Simulation summary

Formula; Space group; System; Theory; Remark; Isotropic ³³S hyperfine coupling a [MHz]; Axial ³³S hyperfine coupling b (A∥ = a + 2b) [MHz]
alpha-quartz SiO2; P3_221, no. 154; Zr_Si–S_O, charge +1, spin 1/2, about C1 symmetry, nucleus: S with 1 Si at 2.13 Å and 1 Zr at 2.75 Å, part of the defect and with the most spin; PBEsol on HSE06 geometries; the isotropic part lacks core polarization; 17.0; 78.2
gallium nitride GaN; -; S_N–Cd_Ga, charge +1, spin 1/2, about C1 symmetry, nucleus: S with 3 Ga at 2.22 to 2.24 Å and 1 Cd at 2.40 Å, part of the defect, 3.48 Å from the atom with the most spin; PBEsol on HSE06 geometries; the isotropic part lacks core polarization; -0.28; 2.05
4H-SiC; P63mc; S on C's site next to interstitial F, 4H polytype, charge 0, spin 1/2, on the hexagonal site of C, about Cs symmetry, nucleus: S with 4 Si at 2.16 to 2.25 Å and 1 F at 2.26 Å, part of the defect, 2.16 Å from the atom with the most spin; DD-PBE0 on HSE06 geometries; "probably depends on the cell's size; a mean over unlike nuclei or directions; the isotropic part lacks core polarization"; 53.0; 1.93
baddeleyite-type HfO2; -; S_O–Nb_Hf, charge 0, spin 1/2, on the O site with 3 Hf at a mean 2.08 Å, about C1 symmetry, nucleus: S with 1 Nb at 2.31 Å and 2 Hf at 2.38 to 2.53 Å, part of the defect, 2.31 Å from the atom with the most spin; PBEsol on HSE06 geometries; the isotropic part lacks core polarization; -5.05; 1.96
Si; -; S_Si–In_Si, charge 0, spin 1/2, about C3v symmetry, nucleus: S with 3 Si at 2.38 to 2.39 Å and 1 In at 2.69 Å, part of the defect, 2.38 Å from the atom with the most spin; DD-PBE0 on HSE06 geometries; "probably depends on the cell's size; the isotropic part lacks core polarization"; 225; 2.05
aluminum nitride AlN; -; S_N–Ca_Al, charge +1, spin 1/2, about Cs symmetry, nucleus: S with 3 Al at 2.18 to 2.19 Å and 1 Ca at 2.47 Å, part of the defect, 3.52 Å from the atom with the most spin; r2SCAN on HSE06 geometries; the isotropic part lacks core polarization; -0.64; 0.35
beta-Ga2O3; -; S_O–Mg_Ga, charge 0, spin 1/2, on the O site with 3 Ga at a mean 1.91 Å and the Ga site with 6 O at a mean 2.00 Å, about C1 symmetry, nucleus: S with 2 Ga at 2.21 to 2.33 Å, 1 O at 2.49 Å and 1 Mg at 2.55 Å, part of the defect and with the most spin; r2SCAN on HSE06 geometries; "this charge is never the stable one; the isotropic part lacks core polarization"; 80.7; 58.9
cubic diamond (C); -; Si_C–S_C, charge -1, spin 1/2, about Cs symmetry, nucleus: S with 3 C at 1.72 to 1.97 Å and 1 Si at 1.93 Å, part of the defect, 1.97 Å from the atom with the most spin; PBEsol on HSE06 geometries; the isotropic part lacks core polarization; 133; 20.5